DFT results

Compound & Space group & Case & experiment & Theory & Remark & Result \\
\hline
monoclinic KNbO₃ & Pm & neutral interstitial H (Hᵢ), 30-atom cell, from the pure elements & - & MACE-MPA-0 (machine-learned potential) & - & defect formation energy 0.08 eV \\
PtPdTe2S2 & Pm & neutral S-on-Te antisite (9-fold site), 24-atom cell & - & PW91 & - & density of states within about 0.4 eV of the Fermi level 0.341 states/eV per atom \\
rhombohedral InAlSb₂(112̄0) surface & R3m & 6.8 Å film & - & PBE & - & ionization potential 4.77 eV \\
Ti3Sb & Pm-3n & Bi substituting for Sb, 1 in 8 & - & PBEsol & - & density of states within about 0.4 eV of the Fermi level 1.516 states/eV per atom \\
L12 TiPd₃ & - & neutral interstitial O (Oᵢ), 32-atom cell & - & PBEsol & - & density of states within about 0.4 eV of the Fermi level 0.360 states/eV per atom \\
tetragonal SnCuO₂ & P4mm & - & - & LDA & doubtful: it relaxed to a cell whose proportions differ from the given one's by over 8% & volume 13.6 Å³ per atom \\
trigonal CsInMoWO₈ & P3m1 & neutral Cs interstitial (Csᵢ), 36-atom cell & - & PBE & - & net spin moment of the cell 1 μB; largest spin moment on one atom 0.135 μB \\
4H-ZnS(101̄0) surface & - & 16.7 Å film & bulk ZnS (4H, P63mc): band gap 3.85 eV & HSE06@PBE & - & calculated band gap 2.96 eV \\